PRhSb [P2_1/c, no. 14], holes
functional: r²SCAN + SOC
remark: The undoped crystal's own electrons and holes change the coefficient by 10 μV/K or more up to 10¹⁸ per cm³ at 600 K and up to 10¹⁹ at 900 K, and the second set's often at heavier doping and lower temperature too. Those values hang on the gap, and on giving electrons and holes the same relaxation time. r2SCAN usually makes a gap too narrow. HSE06 gives these bands a gap of 0.71 eV
Seebeck coefficient S at T = 300 K and doping concentration 1e+18 cm⁻³: 469 μV K⁻¹
Seebeck coefficient S at T = 300 K and doping concentration 1e+19 cm⁻³: 285 μV K⁻¹
Seebeck coefficient S at T = 300 K and doping concentration 1e+20 cm⁻³: 152 μV K⁻¹
Seebeck coefficient S at T = 300 K and doping concentration 1e+21 cm⁻³: 52 μV K⁻¹